GeMe2(SMe)(OMe), 200 °C by B3LYP-D3(BJ) saddle energies with OrbMol vibrations in transition-state theory => log10 of the selectivity for oxide 1.14
BEtCl2, 150 °C by B3LYP-D3(BJ) saddle energies with OrbMol vibrations in transition-state theory => log10 of the selectivity for oxide -4.39
SiH2Cl(SMe), 300 °C by B3LYP-D3(BJ) saddle energies with OrbMol vibrations in transition-state theory => log10 of the selectivity for oxide -4.55
SiH3(N(CC(F)(F)F)CC(F)(F)F), 200 °C by B3LYP-D3(BJ) energies with OrbMol vibrations in transition-state theory => log10 of the selectivity for oxide 1.31
bis(dimethylamido)(isopropylamido)methyltin(IV) at a process temperature of 150 °C by B3LYP-D3(BJ) saddle energies with OrbMol vibrations in transition-state theory => log10 of the selectivity for oxide 7.92
B(CH3)2(SCH3) precursor at a process temperature of 200 °C by B3LYP-D3(BJ) saddle energies with OrbMol vibrations in transition-state theory => log10 of the selectivity for oxide 0.47
TDMAT at 150 °C by B3LYP-D3(BJ) energies with OrbMol vibrations in transition-state theory => log10 of the selectivity for oxide 8.82
N-(trimethylsilyl)dimethylamine at 380 °C by B3LYP-D3(BJ) energies with OrbMol vibrations in transition-state theory => log10 of the selectivity for oxide 6.73